Simulation summary

According to PBEsol, Li2CrOBr5 [Cm] (remark: without LO-TO splitting) has a highest zone-center phonon frequency of 1073 cm⁻¹.